Simulation summary

Formula; Case; Method; Remark; Result
the reaction chd* → cyclo[CH2CHCHCHCHCH]* + H* on Ru(0001) precovered with 11.8 F per nm²; 1.02 nm² cell, chd: 1,3-cyclohexadiene; RPBE//rev-vdW-DF2; "the barrier may be too low, as DFT didn't follow the whole path; any barrier to entering the layer is left out"; energy of the transition state relative to the gas-phase reactant 0.89 eV
the reaction RhCl(PF3)2* → Rh(PF3)2* + Cl* on Rh(211) precovered with 7.3 CO per nm²; 1.78 nm² cell; RPBE//rev-vdW-DF2; -; energy of the transition state relative to the gas-phase reactant -0.21 eV
CH₃OH* → CH₃O* + H* on Ir(111) precovered with 9.7 O/nm²; slab cell with a surface area of 1.03 nm²; rev-vdW-DF2; "this method missed its lab check on clean surfaces' barriers; the barrier may be too high, as the path starts above the reactants' lowest state; the layer rearranges into a higher form than its reference, and a lower one may exist; the search may have missed a lower arrangement of the layer"; "energy of the transition state relative to the gas-phase reactant 0.73 eV; energy of the transition state less that on the clean surface, both relative to the gas 0.73 eV"
Mo((CH₃)₃CN)2(N(CH₃)₂)2* → Mo((CH₃)₃CN)2(CH₃NCH₂)(N(CH₃)₂)* + H* on Mo(321) at an B precoverage of 16.2 nm⁻²; slab cell with a surface area of 1.67 nm²; rev-vdW-DF2; "this method missed its lab check on clean surfaces' barriers; the barrier may be far too high, as the path may not begin at the reactant's lowest pose; only an estimate, as no saddle converged"; energy of the transition state relative to the gas-phase reactant -2.69 eV
elementary step *TiCl₄ → *TiCl₃ + *Cl on Si-terminated C54-TiSi₂(111) in the presence of 8.8 preadsorbed CH₃ per nm²; slab cell with a surface area of 1.36 nm²; RPBE//rev-vdW-DF2; "the surface itself rearranges; may include a further rebuilding of the surface"; energy of the transition state relative to the gas-phase reactant 2.58 eV
reaction SiH3N(CH3)2* → N(CH3)2* + SiH3* on Co/Si-terminated CoSi(100) precovered with 3.2 Me-amd per nm²; 1.56 nm² cell, Me-amd: N,N'-dimethylacetamidinate; rev-vdW-DF2; "this method missed its lab check on clean surfaces' barriers; the layer has a lower arrangement that the search missed; only an estimate, as no saddle converged"; energy of the transition state relative to the gas-phase reactant 1.34 eV
surface Ni(CO)₄ splitting into Ni(CO)₃ and CO, all adsorbed, on Al/Ni-terminated NiAl(110) precovered with 4.3 C₂H₅ per nm²; slab cell with a surface area of 0.94 nm²; optB88-vdW//rev-vdW-DF2; "the same calculation in rev-vdW-DF2 missed its lab check on clean surfaces' barriers; the layer rearranges into a higher form than its reference, and a lower one may exist; any barrier to entering the layer is left out"; energy of the transition state relative to the gas-phase reactant -0.72 eV
AlH(CH₃)₂* dissociation into Al(CH₃)₂* and H* on Al-terminated Al₃Ti(110) with 15.0 preadsorbed F atoms per nm²; slab cell with a surface area of 1.4 nm²; rev-vdW-DF2; "this method missed its lab check on clean surfaces' barriers; the layer has a lower arrangement that the search missed; the saddle has no imaginary mode on a rigid slab; the surface itself rearranges; may include a further rebuilding of the surface; any barrier to entering the layer is left out"; energy of the transition state relative to the gas-phase reactant -0.76 eV